r2SCAN+rVV10 run on hydroxylated α-Al2O3(0001), with 15.3 bridging OH per nm², after replacing 10.2 OH per nm² by Br, 1.37 nm² cell (remark: a rebuilt layer, which a real surface needn't reach; from a provisional projection) finished: mean Br-Al ICOHP (added Br bonded to 1 Al) = -6.37 eV, mean Br-Al bond order ICOBI (added Br bonded to 1 Al) = 0.86